Calculated properties

amorphous SiO2 with 4.1 OH per nm², N atom (in C11H24HfN3; bonded to H, 2 C and Hf; donating an H bond to O) of reacted HfCp(NMe2)3 (turned into C11H24HfN3 (with H from the slab, on O)), coverage 0.69 per nm²
functional: r2SCAN+rVV10
remark: one small patch, and a learned potential made the glass; the surface is metastable, as it has a lower form; other products may be lower
bond length d(N-H): 1.02 Å
shortest N-C bond distance: 1.47 Å
distance from N to its farthest bonded C neighbor: 1.48 Å
bond length d(N-Hf): 2.51 Å
r(H···O) as hydrogen-bond donor: 2.20 Å
height h above the top non-H atom of the adsorbate-free slab: -0.6 Å

Mo(110), with half a layer of O in threefold hollows (2×1), N atom (bonded to H, C and N; donating an H bond to O) of intact adsorbed 1,2,4-triazole, coverage 0.89 per nm²
functional: r2SCAN+rVV10
bond length d(N-H): 1.02 Å
bond length d(N-C): 1.33 Å
N-N bond distance: 1.36 Å
r(H···O) as hydrogen-bond donor: 1.95 Å
height h above the top non-H atom of the adsorbate-free slab: 1.8 Å

TiN(111), with a full layer of NH in the places of the next N, surface N atom (bonded to H and 3 Ti, and to Hf of the adsorbate; 0.1 Å above the adsorbate-free surface's top heavy atom; one of 2 alike) beside the adsorbed product of the step N-H* + Hf(NMe2)4 → N-Hf(NMe2)3* + HNMe2, coverage 1.08 per nm²
functional: r2SCAN+rVV10
remark: an idealized termination; the product may have lower forms
bond length d(N-H): 1.02 Å
shortest N-Ti bond distance: 2.06 Å
distance from N to its farthest bonded Ti neighbor: 2.15 Å
surface–adsorbate N–Hf bond length: 2.44 Å

AlN(10-10) with 1 ML of NH2 on Al and 1 ML of H on N (1 ML = one per top-layer atom of that element), surface N atom (bonded to 2 H and Al, and to Hf of the adsorbate; donating an H bond to N; 0.1 Å above the adsorbate-free surface's top heavy atom) beside the adsorbed product of the step N-H* + Hf(NMe2)4 → N-Hf(NMe2)3* + HNMe2, coverage 1.08 per nm²
functional: r2SCAN+rVV10
remark: the product may have lower forms
bond length d(N-H): 1.02 Å
bond length d(N-Al): 1.87 Å
surface–adsorbate N–Hf bond length: 2.40 Å
r(H···N) as hydrogen-bond donor: 2.26 Å